DFT results

compound	symmetry	case	method	remark	result	experiment
WS$_{2}$	P6$_{3}$/mmc	+3% uniaxial strain along [11-20], other dimensions held	DFT-PBE	doubtful: it includes the strain energy of another functional's geometry	strain energy per atom -0.919 meV/atom	-
Pb$_{2}$HfSnO$_{6}$	P4/mmm	-	PW91	doubtful: it includes the strain energy of another functional's geometry	formation enthalpy -1.96 eV/atom	-
ScFeGe	P-62m	-	DFT-PBEsol	-	average volume per atom 15.3 A^3/atom	-
BeMg$_{3}$O$_{4}$	Cm	-	DFT-PBE	-	calculated density 2.803 g/cc; average nearest-neighbor distance 1.821 angstrom; lattice parameter a 11.18 angstrom; b-axis lattice constant 3.206 angstrom; c-axis length 5.500 angstrom; angle β between the conventional lattice vectors a and c 118.8 deg	-
Sc2Co17B3	R-3m	-	DFT-PBE	-	theoretical gap between occupied and unoccupied bands at the sampled k-points (may overestimate the band gap, reported as 0 below 0.1 eV) 0.00 eV	-
InGa$_{3}$Al$_{2}$N$_{6}$	Pm	+1% uniaxial strain along [010]	DFT-PBEsol	-	effective mass of electrons 0.18 m0	-
PdNiSi$_{2}$	Pmc2$_{1}$	-	DFT (r2SCAN)	-	formation enthalpy -0.48 eV/atom	-
Ru4GeSi3	R3	-1.5% uniaxial strain along [0001]	DFT-PBE	-	average volume per atom 13.5 A^3/atom	-
LaPd$_{5}$	P6/mmm	on the lattice of LaCo5	rSCAN	-	mean density of states in a window of roughly ±0.2 eV centred on E$_{F}$ 0.485 states/eV per atom	-
Li$_{4}$CoF$_{7}$	F$\bar{4}$3m	-	DFT-PBE	-	wavenumber of the lowest-lying optical phonon at the Brillouin zone centre (negative if imaginary) 83.40 cm-1	-
monoclinic HfO$_{2}$	-	-	GW (G0W0@PBE)	-	theoretical energy gap 5.50 eV	band gap 5.7 eV (monoclinic)
SbB$_{3}$N$_{4}$	Pmm2	-	r2SCAN+D3(BJ)	-	mean density of states in a window of roughly ±0.2 eV centred on E$_{F}$ 0.207 states/eV per atom	-
Al4PAs3	Cm	-	DFT-PBEsol	-	wavenumber of the lowest-lying optical phonon at the Brillouin zone centre (negative if imaginary) 70.55 cm-1; ε$_{∞}$ (isotropic average) 9.244; zero-frequency electronic refractive index (directional average) 3.040	-
BaFe$_{2}$HfO$_{6}$	R3	+1% biaxial strain in the (10-10) plane	SevenNet-l3i5 (machine-learned potential)	-	strain energy per atom 1.457 meV/atom; average of the two in-plane principal stresses (tension taken as positive) 1.709 GPa	-
FeNi2	Fd-3m	-	EAM (force field)	-	energy relative to the Cmmm phase 278.9 meV/atom	-
Cd$_{3}$Pb$_{5}$O$_{8}$	Imm2	-	DFT (r2SCAN)	-	effective mass of electrons 0.48 m0	-